Computed values

Formula & Symmetry & Method & Remark & Result \\
\hline
ScIn$_{2}$B$_{2}$N$_{5}$ & No. 160 & DFT (r2SCAN) & doubtful & hole conductivity effective mass (directional harmonic mean) 0.580 mₑ \\
ordered Zr$_{0.5}$Ti$_{2.5}$S$_{4}$ & No. 65 & DFT (r2SCAN) & - & near-Fermi-level density of states (DOS, window half-width ≈ 0.4 eV) 0.712 states/eV per atom \\